compound	case	theory	remark	result
free-standing HfO2 slab (parent phase: polar orthorhombic Pca21, orientation: (111), cation layers: 4)	polar direction c, 45 Å² surface cell with 1 F⁻ attached to the positive face and 1 O exchanged for F on the negative face	r2SCAN+rVV10	not checked against measurements	surface energy (mean of both faces, relative to the crystal and free HF and H2O at 0 K) 1.12 J/m2; energy relative to the bulk monoclinic (P21/c) phase and free HF and H2O at 0 K 436.8 meV per cation; energy of the crystal that it was cut from relative to the bulk monoclinic (P21/c) phase 44.8 meV per cation; energy change from the bare film (per pair of charges put on the faces, taking up HF and giving off H2O, negative if favorable) -3.389 eV; vacuum level at the polarization's positive face minus that at its negative face 0.59 eV; change in ionisation energy from the bare film (from the bulk band edge, mean of both faces) 0.23 eV
vacuum-separated Hf0.5Zr0.5O2 (001) slab containing 2 cation layers and constructed from the monoclinic structure (space group P21/c)	Hf/Zr/Hf/Zr plane sequence, bare faces	r2SCAN on r2SCAN+rVV10 geometries	not checked against measurements; it may have no barrier to the lower form; only metastable	surface energy (mean of both faces) 1.90 J/m2; energy relative to the bulk monoclinic (P21/c) phase 1575.5 meV per cation; magnitude of the difference between its faces' vacuum levels 0.10 eV